Calculated properties

transition-state theory on r2SCAN+rVV10 run on non-crystalline Si3N4 with 4.3 surface NH2 and 4.3 surface NH per square nanometer, reaction Ru(tmm)(CO)3 → Ru(tmm)(CO)2* + CO (Ru(tmm)(CO)3 = tricarbonyl(trimethylenemethane)ruthenium) at a full inhibitor layer of pivalic acid (bound by tBuCOOH + NH2* → C5H9O2* + NH3; 3.4 per nm²), less one molecule per cell,, 1.16 nm² slab cell, gas phase at 10 Pa (remark: not checked against measurements; an unconfirmed saddle; its edge-sharing tetrahedra may be unusually reactive; one patch of a glass that a learned potential made; the slab has a lower form; with estimated vibrations) finished: log10(ν / s⁻¹) of the reaction out of the adsorbed state at 250 °C = 13.5, log10(k/s⁻¹) from the adsorbed state at 250 °C = -13.1
transition-state theory on r2SCAN+rVV10 run on a-SiO2 slab with 4.1 surface OH per nm², reaction Ru(tmm)(CO)3 → Ru(tmm)(CO)2* + CO (Ru(tmm)(CO)3 = tricarbonyl(trimethylenemethane)ruthenium) at a full inhibitor layer of CF3COOH (bound by CF3COOH + OH* → C2O2F3* + H2O; 3.4 per nm²), less one molecule per cell,, 1.45 nm² slab cell, gas phase at 10 Pa (remark: not checked against measurements; an unconfirmed saddle; one patch of a glass that a learned potential made; the slab has a lower form; with estimated vibrations) finished: log10(ν / s⁻¹) of the reaction out of the adsorbed state at 250 °C = 11.9, log10(k/s⁻¹) from the adsorbed state at 250 °C = -6.2